Calculations on the asymmetric 52.2° grain boundary (5 -11 3)/(-5 -9 7) (Σ31) in L12 Al3Sc with RPBE (remark: not checked against measurements) yield a GBE of 0.88 J/m2.
Calculations on NH₃* + Cl* → NH₂* + HCl* on the Si-terminated PtSi(011) surface (b < a < c) with harmonic transition-state theory on r2SCAN+rVV10//rev-vdW-DF2 (remark: the same calculation in rev-vdW-DF2 missed its lab check on barriers) yield a 200 °C forward rate constant per site at unit coverages, log10(k/s⁻¹) of -0.6, a 300 °C forward rate constant per site at unit coverages, log10(k/s⁻¹) of 2.0, a 400 °C forward rate constant per site at unit coverages, log10(k/s⁻¹) of 3.9 and a log10 of the reverse rate constant in s⁻¹ at 300 °C, per site at unit coverages of 12.4.
Calculations on atomic C adsorbed on Al/Ni-terminated NiAl(110) precovered with 4.3 CO per nm² (A = 0.94 nm²) with optB88-vdW//rev-vdW-DF2 (remark: the same calculation in rev-vdW-DF2 missed its lab check on clean surfaces) yield an E_form using CH₄ gas and H₂ gas as references of 2.26 eV and a change in adsorption energy relative to the clean surface (positive = weaker binding) of 0.25 eV.
Calculations on an M-phase (P21/c) Hf₀.₅Zr₀.₅O₂ (1̄01) film with 8 layers of metal ions and vacuum on both sides (alternating Hf and Zr planes, 3 O replaced by NH per 35 Å² cell on each surface) with r2SCAN+rVV10 (remark: not checked against measurements) yield a surface energy γ (mean of both faces, relative to the crystal and free NH3 and H2O at 0 K) of 3.10 J/m2, an excess energy over the bulk monoclinic (P21/c) polymorph and free NH₃ and H₂O molecules at 0 K of 848.1 meV per cation and a ΔE_rxn of the bare slab with NH₃, evolving H₂O, per O exchanged for NH (negative if exothermic) of 1.003 eV.
Calculations on the gas-phase ion-pair formation e⁻ + AlBr3(py) → AlBr2(py)⁺ + Br⁻ + e⁻ (py: pyridine) with B2GP-PLYP-D3(BJ)//ωB97X-D3(BJ) (remark: not checked against measurements) yield a thermodynamic threshold (T = 0 K) of 6.76 eV.
Calculations on the reaction SiH2Cl2* → SiH2Cl* + Cl* on Rh(211) with RPBE//rev-vdW-DF2 (remark: it probably has a faster way to split; the saddle is mainly another motion than the bond's breaking; further bonds break past the saddle) yield an ETS − E(gas-phase reactant) of 0.19 eV.
With binary-encounter-Bethe (BEB) theory on Hartree-Fock orbitals with an ωB97M-V threshold, we obtain for gaseous TiF2Cl (name: chlorodifluorotitanium) (remark: not checked against measurements; Hartree-Fock's electronic state may differ from DFT's; may be too high, from the shift of the highest orbital) a total ionisation cross section σ_ion for 10 eV electrons of 0.0783 Å², a total ionisation cross section σ_ion for 12 eV electrons of 0.684 Å², a total ionisation cross section σ_ion for 15 eV electrons of 1.61 Å², a total ionisation cross section σ_ion for 20 eV electrons of 3.23 Å², a total ionisation cross section σ_ion for 30 eV electrons of 5.79 Å² and a total ionisation cross section σ_ion for 50 eV electrons of 7.98 Å².
Calculations on CHNC on δ-Ni₂Si(100), Ni-terminated, in the b < a < c axis setting with optB88-vdW//rev-vdW-DF2 (remark: the same calculation in rev-vdW-DF2 missed its lab check) yield a formation energy relative to CH₄(g), NH₃(g) and H₂(g) of 4.01 eV.
With B3LYP-D4/C-PCM with no outer waters, we obtain for [SnCl(OH)₃(H₂O)₂] in aqueous solution (singlet state, distorted octahedral geometry) an O–H bond length for the most positively charged H of 0.973 Å, a vibrational ZPE of 232.4 kJ mol⁻¹ and a coordination number of Sn of 6.
With transition-state theory on HSE06-D3(BJ)//r2SCAN+rVV10, we obtain for the ligand transfer Cl* + HCOOH → HCOO* + HCl, which hands HCOO to a top Cu atom (originally bonded to 4 Cl) on CuCl₂ (001) (cell area 1.67 nm²) (remark: r2SCAN+rVV10 missed its lab check on barriers; a lower magnetic state may exist; its electronic state is in doubt; the saddle may be that of another motion) a common logarithm of the reaction frequency per free site in s⁻¹ at 150 °C, gas supplied at 1 Torr of -21.6, a common logarithm of the reaction frequency per free site in s⁻¹ at 250 °C, gas supplied at 1 Torr of -17.1, a common logarithm of the reaction frequency per free site in s⁻¹ at 350 °C, gas supplied at 1 Torr of -14.1, a log10 k_ads→TS (s⁻¹) at 150 °C, adsorbed state as reactant of -13.7, a log10 k_ads→TS (s⁻¹) at 250 °C, adsorbed state as reactant of -8.9 and a log10 k_ads→TS (s⁻¹) at 350 °C, adsorbed state as reactant of -5.7.
With rev-vdW-DF2, we obtain for adsorbed Rh(C₂H₄)(PF₃)₂ on Al/Rh-terminated RhAl(110) a maximum F-P bond length within the adsorbate of 1.61 Å.
Calculations on a Ga atom (bonded to 4 O; 3.62 Å from the defect) at an O vacancy (charge +2; the missing O was bonded to 2 Ga and 2 Zn; nearest metals Ga at 2.1 Å, Zn at 2.4 Å, Zn at 2.8 Å, Ga at 3.0 Å and Zn at 3.4 Å) in amorphous Ga-Zn oxide (Ga:Zn = 1:2) with HSE06 on r2SCAN geometries (remark: such values missed their lab check; a learned potential made the glass; includes a lasting rearrangement of the glass) yield a ⁷¹Ga quadrupolar coupling constant C_Q of 23.5 MHz.
Calculations on gaseous InH2F (name: fluorodihydridoindium) with binary-encounter-Bethe (BEB) theory on Hartree-Fock orbitals with an ωB97M-V threshold (remark: not checked against measurements) yield a total ionisation cross section σ_ion for 100 eV electrons of 5.47 Å², a total ionisation cross section σ_ion for 200 eV electrons of 4.81 Å², a total ionisation cross section σ_ion for 500 eV electrons of 3.12 Å² and a total ionisation cross section σ_ion for 1000 eV electrons of 1.99 Å².
With HSE06 on r2SCAN geometries, we obtain for an O atom (bonded to 3 In; to 3 In and 1 Ga without the defect; 2.51 Å from the defect) at an O vacancy holding two H (charge 0; as two H on metals; the missing O was bonded to 4 In; nearest metals In at 2.1 Å, In at 2.2 Å, In at 2.6 Å, In at 2.6 Å and In at 3.5 Å) in amorphous In-Ga oxide (In:Ga = 2:1) (remark: such values missed their lab check; a learned potential made the glass) a C_Q (e²qQ/h) of ¹⁷O of 4.08 MHz.
Calculations on interstitial H in HfSiO4 (I41/amd) (charge 0, spin 1/2, about C2 symmetry, nucleus: Hf with 8 O at 2.11 to 2.26 Å, 3.23 Å from the atom with the most spin, mean of 2 alike) with r2SCAN on HSE06 geometries (remark: this charge is never the stable one) yield an atomic spin population (Voronoi partitioning) of 0.003 electrons.
Calculations on Si in place of Hf paired with a vacancy of O at the 180° domain wall on (010) in polar orthorhombic (Pca21) Hf0.5Zr0.5O2 (with the tetragonal pattern reversed and the polar layers in register, which is locally Pbca, cations ordered in planes that alternate along c, charge 0, defect at (0, 0, 0) and (0.25, -0.25, -0.25) of the non-polar parent's cell, 3-fold O site, one defect per 53 Å² of wall, wall moving with oxygen crossing the cation plane) with HSE06 on r2SCAN+rVV10 geometries (remark: not checked against measurements; the defect partly reverses its neighbours; a lower path may be missing; an upper bound) yield an energy barrier for the domain wall to step through the defect in the easier direction of 0.384 eV, a barrier to the wall stepping through the defect in the less favourable direction of 0.886 eV, an overall energy barrier for the domain wall to pass the defect, easier direction of 1.757 eV and a largest overall uphill energy for the domain wall to get past the defect, harder of the two directions of 1.836 eV.
With harmonic transition-state theory on r2SCAN+rVV10//rev-vdW-DF2, we obtain for the dissociation of adsorbed CH₃N(CH₂)CH₂CHN(C)CH₃ into adsorbed CH₃N(C)CHCH₂N(CH₂)CH₂ and H on the Al/Co-terminated CoAl(110) surface (remark: the same calculation in rev-vdW-DF2 missed its lab check on barriers; the slab's lower magnetic state isn't used) a decadic logarithm of the forward rate coefficient in s⁻¹ at 200 °C of 8.9, a decadic logarithm of the forward rate coefficient in s⁻¹ at 300 °C of 9.6, a decadic logarithm of the forward rate coefficient in s⁻¹ at 400 °C of 10.1 and a log10 of the reverse rate constant in s⁻¹ at 300 °C, per site at unit coverages of 5.1.
With PBEsol at r2SCAN's lattice, we obtain for the complex formed by hydrogen in an interstitial position and a native oxygen interstitial (Hᵢ–Oᵢ) in bixbyite indium sesquioxide (Ia3̄, no. 206) (charge -1, C3 symmetry, local vibrational mode: the 3rd highest of 5, 2-fold degenerate) (remark: its lab check passed, but had no case like this) a harmonic frequency of 695 cm⁻¹.
With scalar-relativistic PBE0, we obtain for an isolated neutral Na–Xe atom pair (lowest electronic state found, classical scattering, repulsive part of the potential, vs. center-of-mass energy) (remark: not checked against measurements) a momentum-transfer cross section at 100 eV of 3.91 Å², a momentum-transfer cross section at 300 eV of 2.26 Å² and a momentum-transfer cross section at 1000 eV of 1.13 Å².
Calculations on oxygen atom transfer between MoOCl₃ and CO to give MoCl₃ and CO₂ in the gas phase with PBE0-D3(BJ)//ωB97X-D3(BJ) (remark: the same calculation in ωB97M-V missed its lab check on activation energies) yield a Δ‡H at 298 K (quartet path, vs. separated reactants) of 223.0 kJ mol⁻¹.
With HSE, we obtain for interstitial hydrogen near the GeO₂/Ge(001) heterointerface (site in a-GeO₂ at 1.7 Å from interface no. 1, bound to 1 O in the +1 state and to 1 H in the -1 state) (remark: one site in one model; a metastable level; its rebonding leaves an atom further out short of a bond; the defect moves or rebonds away from this site; the H stays a proton, with its electrons on the stack's own atoms; its depth differs with its charge; this method missed its lab check; includes rebonding) a configuration coordinate displacement ΔQ for the 0/-1 transition of 11.9 amu^½ Å.
Calculations on a substitutional rhenium impurity (Re_Mo) in bcc molybdenum with r²SCAN (remark: the same calculation in PBEsol missed its lab check) yield a relaxation volume of -0.9 Å3, a slope of the defect formation energy versus biaxial strain in the (110) plane (tensile positive) of 18 meV/% and a dE_f/dε (uniaxial stress ∥ [100], tensile ε > 0) of 8 meV/%.
With transition-state theory on HSE06-D3(BJ)//r2SCAN+rVV10 with a CCSD(T) cluster correction, we obtain for the reaction Si2H5* + H* → SiH2* + SiH4(g) (elimination from an adsorbed fragment; the group's SiH3 leaves with the other site's H) at two neighbouring rebonded atoms at a step's foot (Si-Si2H5 and Si-H) on H-covered Si(001)-(2×1) with rebonded SB step edges, apart from the reacting sites (surface supercell of 4.73 nm²) (remark: not checked against measurements) a base-10 logarithm of the barrier-crossing rate constant in s⁻¹ at 400 °C of -9.8, a base-10 logarithm of the barrier-crossing rate constant in s⁻¹ at 600 °C of -4.9, a base-10 logarithm of the barrier-crossing rate constant in s⁻¹ at 800 °C of -1.8 and a base-10 logarithm of the barrier-crossing rate constant in s⁻¹ at 1000 °C of 0.4.
With r2SCAN+rVV10, we obtain for Mo(NMe2)4 adsorbed on β-Si3N4(0001) with 6.0 NH2 and 6.0 NH per nm² (coverage 0.67 × 10¹⁴ cm⁻², molecular state) a min. nonbonded d(Mo···H), Mo in adsorbate, H in surface of 3.46 Å.